First-principles data

We ran r2SCAN+D3(BJ) on monoclinic Sb7PS12 (space group No. 6) and found that its average distance between Sb and its 3 nearest neighbours is 2.574 Å and its average distance between P and its 3 nearest neighbours is 2.263 Å.